Simulation summary

Calculations on Mn4SiO4(TeO3)Cl2 (space group P21/m) with r2SCAN+U+rVV10 yield a net magnetization of 0.0 μB per atom. With vdW-DF-cx, we obtain for In$_{2}$Sb$_{2}$Te$_{5}$ (space group P$\bar{3}$m1) a volume per atom of 31 Å³/atom. With r2SCANh, we obtain for rhombohedral BiAlO$_{3}$ (space group R3c) a calculated smallest valence-to-conduction band separation at the same k-point of 4.21 eV, a calculated E$_{gap}$ with SO coupling of 3.78 eV, a density ρ of 8.53 g/cm³ and a formation energy ΔE$_{cp}$ relative to the most competing phases of 59 meV/atom. Experiment gives it a density of 8.201 g/cm³ (perovskite, from unit-cell volume). With DFT-r2SCAN, we obtain for a (210)-oriented D011 NiAl$_{3}$ surface (no spin) a vacuum work function of 4.2 eV. Calculations on pyrochlore Mn$_{2}$In$_{2}$O$_{7}$ with r2SCAN+U yield a site magnetic moment (max.) of 2.68 μB, a μ_0M_s of 0.61 T and a magnetic energy difference ΔE = E$_{other}$ − E$_{FM}$ (lowest-energy other order) of 13 meV per magnetic atom. With DFT-r2SCAN, we obtain for the (10-10) surface of TiReSi (space group P-62m) a γ$_{surf}$ of 3.1 J/m^2. Calculations on RbNa$_{2}$FeO$_{3}$ (rubidium sodium iron oxide) (space group Pnma) with r2SCAN+U yield a net magnetization per magnetic atom after relaxation of the spin directions of 0.00 μB. With DFT-r2SCAN, we obtain for rosiaite-type CaSb$_{2}$O$_{6}$ a density ρ of 5.23 g/cm³, a formation energy ΔE$_{cp}$ relative to the most competing phases of -78 meV/atom and a cohesive energy of the solid of 4.76 eV atom⁻¹. Calculations on Cs$_{2}$AgAlF$_{6}$ (cesium silver aluminum fluoride) (space group R$\bar{3}$m) with DFT-r2SCAN yield a compression modulus of 44 GPa. Calculations on a (110) slab of V$_{3}$Co$_{20}$B$_{6}$ (vanadium cobalt boride) (space group Fm$\bar{3}$m) with DFT-r2SCAN yield a γ$_{surf}$ of 2.8 J/m^2. Calculations on K$_{2}$WSe$_{4}$ (potassium tungsten selenide) (space group Pnma) with DFT-HSE06 yield a calculated smallest valence-to-conduction band separation at the same k-point of 1.82 eV. With DFT-r2SCAN, we obtain for intermetallic Ti$_{4}$Zn$_{3}$Al (space group Pmmm) a resistivity × mean free path (ρλ) of 14.5 10⁻¹⁶ Ω m², a resistivity–mean free path product along the most favorable axis of 11.3 10⁻¹⁶ Ω m², a highest ρλ among the transport axes of 22.0 10⁻¹⁶ Ω m² and a signed spin polarisation of the current (majority +, minority −) of 0.00 %.